Simulation summary

We ran r2SCAN ΔSCF on a Ga atom (neighbours O at 1.82, 1.85, 1.88 and 1.96 Å; nearest metal In at 2.94 Å; 2.52 Å from the defect) at interstitial H (charge +1; as a hydroxyl; nearest metals Zn at 2.4 Å, Ga at 2.5 Å, Ga at 2.6 Å, In at 2.8 Å and In at 3.0 Å) in low-density a-InGaZnO4 (ρ = 4.75 g/cm³) (remark: not checked against measurements; a learned potential made the glass; includes a lasting rearrangement of the glass; without the cell's charged background, about 0.2 eV higher per unit of positive charge) and found that its Ga 2p binding energy relative to the average for gallium in the defect-free film is 0.96 eV.

We ran transition-state theory on ωB97M-V//r2SCAN+rVV10 on the reaction Ru(chd)(CO)3 → Ru(chd)(CO)2* + CO (Ru(chd)(CO)3 = tricarbonyl(1,3-cyclohexadiene)ruthenium) at a full inhibitor layer of (dimethylamino)trimethylsilane (bound by SiMe3(NMe2) + H* → SiC3H9* + C2H7N; 2.8 per nm²) on amorphous SiO2 with 4.1 OH/nm² (1.45 nm² slab cell, gas phase at 10 Pa) (remark: not checked against measurements; from a constrained structure, not a true saddle; one patch of a glass that a learned potential made; the slab has a lower form; with estimated vibrations) and found that its Ea(from adsorbed state, 250 °C) in the Arrhenius rate law is 1.86 eV, its log10(k/s⁻¹) from the adsorbed state at 250 °C is -4.0 and its log10 of the reaction probability at 250 °C is -17.0.